Simulation summary

YCoFeSi2 (space group I-4m2) was studied in DFT (PBEsol), where its density of states within about 0.4 eV of the Fermi level equals 0.613 states/eV per atom.

CoPdSi2 (space group P21/m) (1/1 SL) was studied in DFT (r2SCAN), where its density of states within about 0.4 eV of the Fermi level equals 0.276 states/eV per atom.

Within DFT (PBEsol), W4Co (space group I4/m) is found to have a density of states within about 0.4 eV of the Fermi level of 0.938 states/eV per atom, a spin polarisation near the Fermi level of -15.18 % and a largest spin moment on one atom of 1.251 μB.

NbMoS4 (space group R3m) (1/1 SL) was studied in r²SCAN+D3(BJ), where its density of states within about 0.4 eV of the Fermi level equals 0.367 states/eV per atom.